At the PBEsol level, PbReF6 (R-3m) shows a computed band gap of 1.2 eV. At the mTASK level, Tl2SnSeTe (P21/m) shows an electron effective mass of 0.22 m_e.